Simulation summary

compound & symmetry & method & remark & top zone-centre optical mode [cm⁻¹] \\
\hline
NbLiF$_6$ & R$\bar{3}$ & r2SCAN & without LO-TO splitting & 686 \\
perovskite RuYO$_3$ & - & r2SCAN & without LO-TO splitting & 629 \\
Ca(N$_3$)$_2$·2H$_2$O & P2$_1$/c & r²SCAN+rVV10 & without LO-TO splitting & 3357 \\
AgBS2O8 & P4/ncc & r2SCAN & without LO-TO splitting & 1392 \\
FeCaTeO$_6$ & P312 & r²SCAN+U & Force constants that were fitted to randomly displaced supercells do give a clearly imaginary mode, which these waves may have missed; without LO-TO splitting & 722 \\
TaInSr$_2$O$_6$ & C2/m & r2SCAN & without LO-TO splitting & 823 \\
Al$_2$Rb$_2$Sb$_3$ & C2/m & r²SCAN+rVV10 & without LO-TO splitting & 306 \\
GaCu$_2$Sr & R$\bar{3}$m & r2SCAN & without LO-TO splitting & 223 \\
CuCaTeF & P4/nmm & r2SCAN & without LO-TO splitting & 290 \\
Ag$_2$C$_2$O$_5$ & P1 & r2SCAN & without LO-TO splitting & 1685 \\
CdBeSi$_2$P$_4$ & I$\bar{4}$ & r2SCAN & without LO-TO splitting & 519 \\
Li-natrolite (Li$_2$Al$_2$Si$_3$O$_{10}$·2H$_2$O) & - & r2SCAN & without LO-TO splitting & 3737 \\
CaFeN3 & Cmcm & r2SCAN & has imaginary modes; without LO-TO splitting & 1617 \\
CaNiOTe & P21/m & r2SCAN & has imaginary modes; without LO-TO splitting & 479 \\
RhCrGeO$_6$ & P4$_2$nm & r²SCAN+U & without LO-TO splitting & 777 \\
Ba$_2$CN$_2$F$_2$ & P$\bar{3}$m1 & r2SCAN & without LO-TO splitting & 2084 \\